Calculated properties

According to r2SCAN, Co8MnTi2Hf (R3m) has a C11 of 300 GPa, a C12 of 132 GPa, a C13 of 108 GPa, a C33 of 308 GPa, a C44 of 58.2 GPa and a C14 of -30.1 GPa. According to r2SCAN, Ba6Pd2PtAu (R3) has a C11 of 34.6 GPa, a C12 of 17.6 GPa, a C13 of 16.9 GPa, a C33 of 35.7 GPa, a C44 of 11.8 GPa and a C14 of -0.9 GPa. At the r2SCAN level, Ca3InP3 (Pnma) shows a C44 of 39.5 GPa, a C55 of 34.8 GPa and a C66 of 34.4 GPa. According to r2SCAN, LaPd4Pt (Cmmm) has a C44 of 58.2 GPa, a C55 of 44.1 GPa and a C66 of 51.8 GPa. According to r2SCAN, AgPdS2O8 (C2/m) has a C44 of 26.6 GPa, a C55 of 14.6 GPa, a C66 of 19.8 GPa, a C15 of -12.4 GPa, a C25 of -14.4 GPa and a C35 of -12.6 GPa. According to r2SCAN, Al2Ba (Fd-3m) has a C11 of 89.0 GPa, a C12 of 22.2 GPa and a C44 of 33.5 GPa. At the r2SCAN level, LiYSe2 (R-3m) shows a C11 of 100 GPa, a C12 of 27.2 GPa, a C13 of 20.1 GPa, a C33 of 69.0 GPa, a C44 of 18.9 GPa and a C14 of -3.5 GPa. According to r2SCAN, Mg2Y (Fd-3m) has a C11 of 65.1 GPa, a C12 of 34.0 GPa and a C44 of 32.9 GPa. According to r2SCAN, AgIrCa6Sr2 (Fm-3m) has a C11 of 48.0 GPa, a C12 of 11.1 GPa and a C44 of 9.1 GPa. According to r2SCAN+rVV10, C11H11ClN2O2S (P-1) has a C11 of 20.1 GPa, a C12 of 13.9 GPa, a C13 of 8.0 GPa, a C22 of 29.2 GPa, a C23 of 4.2 GPa and a C33 of 23.0 GPa. At the r2SCAN level, GaCr4V5 (P4/mmm) shows a C11 of 238 GPa, a C12 of 48.2 GPa, a C13 of 77.3 GPa, a C33 of 238 GPa, a C44 of 38.2 GPa and a C66 of 70.8 GPa. According to r2SCAN, Be2Ge2AsP3 (C2) has a C44 of 81.6 GPa, a C55 of 62.3 GPa, a C66 of 81.3 GPa, a C15 of -13.9 GPa, a C25 of 0.3 GPa and a C35 of 14.6 GPa. According to r2SCAN, Bi2Mo3O16Te2 (C2/c) has a C44 of 38.1 GPa, a C55 of 33.4 GPa, a C66 of 34.7 GPa, a C15 of 3.6 GPa, a C25 of 11.3 GPa and a C35 of 7.3 GPa. According to r2SCAN, AuPd2Sr5 (I4/mcm) has a C11 of 51.3 GPa, a C12 of 21.7 GPa, a C13 of 23.5 GPa, a C33 of 44.8 GPa, a C44 of 8.6 GPa and a C66 of 17.2 GPa. According to r2SCAN, SrCaCu2Sb2 (P-3m1) has a C11 of 139 GPa, a C12 of 39.9 GPa, a C13 of 25.7 GPa, a C33 of 71.4 GPa, a C44 of 32.5 GPa and a C14 of 3.3 GPa. According to r2SCAN, Al4Pt4Sr3 (I-43m) has a C11 of 128 GPa, a C12 of 59.8 GPa and a C44 of 17.3 GPa. According to r2SCAN+U, GaFeZnO4 (Imma) has a C44 of 103 GPa, a C55 of 107 GPa and a C66 of 53.3 GPa. According to r2SCAN, Hf2MgSc4 (R-3m) has a C11 of 125 GPa, a C12 of 45.9 GPa, a C13 of 27.7 GPa, a C33 of 134 GPa, a C44 of 38.2 GPa and a C14 of 5.3 GPa. At the r2SCAN level, Y3FeZn (C2/m) shows a C46 of 9.8 GPa. According to r2SCAN+rVV10, ErTlP2Se6 (P21) has a C44 of 21.6 GPa, a C55 of 12.7 GPa, a C66 of 19.9 GPa, a C15 of 0.3 GPa, a C25 of 2.4 GPa and a C35 of 3.5 GPa. According to r2SCAN, GaCr5 (Cmmm) has a C11 of 266 GPa, a C12 of 10.4 GPa, a C13 of 48.5 GPa, a C22 of 267 GPa, a C23 of 40.7 GPa and a C33 of 267 GPa. According to r2SCAN+rVV10, Hg3CdTe4 (Pmn21) has a C44 of 10.7 GPa, a C55 of 10.7 GPa and a C66 of 11.3 GPa. According to r2SCAN, alpha-AlCaBaF7 has a C44 of 24.1 GPa, a C55 of 24.0 GPa, a C66 of 41.0 GPa, a C15 of -5.7 GPa, a C25 of 6.0 GPa and a C35 of -4.3 GPa. According to r2SCAN, NbRu6Al5 (Immm) has a C44 of 123 GPa, a C55 of 109 GPa and a C66 of 120 GPa.